First-principles data

We ran DFT (r2SCAN) on the point defect K(In) in IGZO (R3m, #160) (ordered host, defect in charge state -2) and found that its radial distance R of the 3 nearest O atoms from K is 2.51 Å, its K–O bond-stretching force constant (3 nearest O neighbours) is 2.7 eV/Å², its d(K–O) for the 4th–6th nearest O atoms is 2.53 Å and its K–O stretching force constant for the 4th to 6th nearest O atoms is 2.4 eV/Å².